Formula  Symmetry  System  Functional  Remark  Result
Bi₄As₃  R3̄m, #166  Cᵢ[0] center, 28-atom cell, Bi-rich  r2SCAN+D4+SOC  doubtful: it includes the strain energy of another functional's geometry  formation energy 2.8 eV
PtCu₃La₂Ge₄  P4̄m2, #115  v(La)[0] center, 30-atom cell  r2SCAN  -  density of states within about 0.4 eV of the Fermi level 0.458 states/eV per atom